First-principles data

Crystal & Symmetry & System & Theory & Remark & Result \\
\hline
NbC (niobium carbide) & #225 & nickel substituting for niobium (Ni(Nb)) & PBEsol on r2SCAN geometries & not checked against measurements; the ideal crystal is unstable in this method & defect formation energy of dissolved Ni, chemical potentials fixed by bulk Ni and bulk Nb 4.06 eV \\
rearranged fluorinated (0001) surface of hexagonal La2O3, with F, after O → 2 F exchange at 3.3 O per nm² & - & surface unit cell of 1.20 nm² & r2SCAN+rVV10 & a rebuilt layer, which a real surface needn't reach; the slab may be too thin & valence band maximum of the slab's upper half relative to vacuum -6.57 eV; LUMO level of the upper half of the slab relative to vacuum -1.44 eV \\
RuCp2 adsorbed on Ge(111), with one Cl on each top Ge atom & - & molecular adsorbate, areal density 0.80 nm⁻² & r2SCAN+rVV10 & not checked against measurements; the gap nearly closes, so it's sensitive to the cell and method & ΔE_ads (negative means binding) -0.48 eV \\
sphalerite-type Al0.75Sc0.25N with 2.08% Ca occupancy of the cation sites and 2.08% O occupancy of the anion sites & - & cell and ions relaxed to zero stress, single Al35Sc12CaN47O SQS cell & r2SCAN+rVV10 & - & effective coordination number of Al 4.0; average first-shell bond length of Al 1.907 angstrom; effective coordination number of Sc 4.0; average first-shell bond length of Sc 2.065 angstrom; effective coordination number of Ca 4.0; average first-shell bond length of Ca 2.214 angstrom \\
baddeleyite (zirconia) & - & germanium substituting for zirconium neighboring yttrium substituting for zirconium (Ge(Zr)–Y(Zr)), q = 0, S = 1/2, approximately C1 symmetry & DD-PBE0 on HSE06 geometries & a lower, rearranged state exists & spin population summed over all Ge atoms -0.01 electrons; spin population summed over all O atoms 1.03 electrons; spin population summed over all Y atoms 0.01 electrons; spin population summed over all Zr atoms -0.03 electrons \\
reaction NiCp(NO)* → Ni(cyclo[CCHCHCHCH])(NO)* + H* on Al/Ni-terminated NiAl(110) precovered with 2.1 CH3CH(CH2)CH3 per nm² & - & 0.94 nm² surface supercell & RPBE//rev-vdW-DF2 & - & activation energy (Ea) relative to the adsorbed reactant state 1.84 eV; apparent activation energy relative to the gas-phase reactant 1.59 eV; TS energy shift, covered minus clean surface, gas-referenced 0.28 eV \\
wurtzite AlN & P63mc & Hf on Al's site next to a vacancy of Al, charge 0, spin 1, about Cs symmetry, nucleus: N with 3 Al at 1.87 to 1.89 Å, with the most spin, mean of 2 alike & r2SCAN on HSE06 geometries & - & quadrupolar coupling constant CQ for nitrogen-14 5.38 MHz; net unpaired spin inside the atomic Voronoi polyhedron 0.811 electrons \\
amorphous 10:1:1 indium-gallium-zinc oxide & - & In atom (neighbours O at 2.05, 2.07, 2.09, 2.18 and 2.42 Å; nearest metal In at 3.17 Å; 3.77 Å from the defect) at interstitial H (charge +1; as a hydroxyl; nearest metals In at 2.8 Å, Zn at 2.8 Å, In at 2.9 Å, Ga at 3.4 Å and In at 3.7 Å) & r2SCAN ΔSCF & not checked against measurements; a learned potential made the glass; includes a lasting rearrangement of the glass; without the cell's charged background, about 0.2 eV higher per unit of positive charge & XPS chemical shift ΔEb of the In 3d level relative to its mean in the defect-free film -0.05 eV \\
cassiterite (tin dioxide) & - & niobium substituting for tin neighboring zinc substituting for tin (Nb(Sn)–Zn(Sn)), charge 0, spin 1/2, about Cs symmetry, nucleus: Zn with 5 O at 2.00 to 2.27 Å, part of the defect, 2.27 Å from the atom with the most spin & r2SCAN on HSE06 geometries & the isotropic part lacks core polarization & ⁶⁷Zn Fermi contact parameter a -5.93 MHz; axial hyperfine parameter b(⁶⁷Zn) (where A∥ = a + 2b) -0.18 MHz \\
amorphous Ga-Zn oxide (Ga:Zn = 2:1) & - & Ga atom (neighbours O at 1.87, 1.92, 1.96 and 2.08 Å; H at 1.61 Å; nearest metal Zn at 2.86 Å; 1.61 Å from the defect) at an O vacancy with one H 2.5 Å away (charge -1; as H on metal; the missing O was bonded to 2 Ga and 2 Zn; the metals nearest to the vacant site are Zn at 1.6 Å, Ga at 2.1 Å, Ga at 2.2 Å, Zn at 2.4 Å and Ga at 3.6 Å) & LAK ΔSCF on r2SCAN geometries & not checked against measurements; a learned potential made the glass; metals trap two of the electrons; without the cell's charged background, about 0.2 eV higher per unit of positive charge & XPS chemical shift ΔEb of the Ga 2p level relative to its mean in the defect-free film -0.69 eV \\
amorphous InGaZnO4 (cooled at 3 K/ps) & - & Zn atom (bonded to 3 O; 3.97 Å from the defect) at interstitial H (charge -1; as a hydroxyl; nearest metals Ga at 2.4 Å, Ga at 2.4 Å, Zn at 2.6 Å, Ga at 3.2 Å and Ga at 3.3 Å) & DFT (r2SCAN) & such values missed their lab check; a learned potential made the glass; it may ionize in a larger cell; metals trap two of the electrons, and in HSE06 such forms are almost never as stable as charge +1 & ⁶⁷Zn NMR quadrupolar coupling parameter C_Q 52.0 MHz; electric field gradient asymmetry parameter 0.32 \\
RuO2 (ruthenium dioxide) & #136 & V_O–B complex, nearest neighbors of B: 4 O & RPBE on rescaled r2SCAN geometries & not checked against measurements; run without spin, though r2SCAN would give the crystal moments & interstitial B–vacancy binding energy without zero-point correction (positive = attractive) 0.12 eV; trapping energy of interstitial boron at the vacancy (positive if trapping is favourable, including r2SCAN zero-point energy) 0.12 eV \\